Simulation summary

[r²SCAN] CsCl-type ZrZn, (2 1 1) surface plane: surface formation energy = 1.9 J/m^2
[r2SCAN+rVV10] Li3La4Bi8 [No. 115], (0 0 1) surface plane: surface formation energy = 0.7 J/m^2
[r²SCAN] Zr23S32 [No. 1]: elastic shear modulus = 45 GPa, E = 115 GPa
[r²SCAN] LuRu [No. 221]: K0 = 136 GPa